We ran HSE06 on CaCoAuGe2 (F222) and found that its density of states within about 0.4 eV of the Fermi level is 0.282 states/eV per atom, its spin polarisation near the Fermi level is -3.25 % and its largest spin moment on one atom is 1.999 μB.